Calculated properties

## aqueous conversion of [Ce(C5H8NO2)(H2O)7]²⁺ (tricapped trigonal prismatic, doublet, ligand bound by 1 amine N and 1 carboxyl O) to [Ce(C5H8NO2)(H2O)8]²⁺ (capped square antiprismatic, doublet, ligand bound by 1 carboxyl O), balanced by liquid water; ligand, in any protonation state: L-prolinate
PBE0-D3(BJ)/SMD//B3LYP-D4 with no outer waters results
remark: not checked against measurements
standard Gibbs energy change at 25 °C: 7.3 kJ/mol

## aqueous conversion of [Hf(C2O4)3(H2O)2]²⁻ (square antiprismatic, singlet, ligand bound by 6 carboxyl O) to [Hf(C2O4)3(H2O)]²⁻ (capped octahedral, singlet, ligand bound by 6 carboxyl O), balanced by liquid water; ligand, in any protonation state: oxalate
ωB97M-V/SMD//B3LYP-D4 with no outer waters results
remark: not checked against measurements
standard Gibbs energy change at 25 °C: 11.5 kJ/mol

## the aqueous conversion of [Sn(C2H8NO)2(OH)2]²⁺ (distorted seesaw, singlet, ligand bound by 2 alcohol OH, protonated at amine N ×2 and coordinated alcohol O ×2) to [Sn(C2H7NO)(C2H8NO)(OH)]²⁺ (seesaw, singlet, ligand bound by 2 alcohol OH and 1 amine N, protonated at amine N and coordinated alcohol O ×2), balanced by liquid water; ligand, in any protonation state: ethanolamine
r2SCAN-D4/SMD//B3LYP-D4 with no outer waters results
remark: not checked against measurements
standard Gibbs energy change at 25 °C: 7.5 kJ/mol

## the aqueous conversion of [TeF3(OH)] (seesaw, singlet) to [TeF3(OH)(H2O)] (square pyramidal, singlet), balanced by liquid water
LC-ωPBE-D3(BJ)/SMD//B3LYP-D4 with no outer waters results
remark: not checked against measurements
standard Gibbs energy change at 25 °C: 6.9 kJ/mol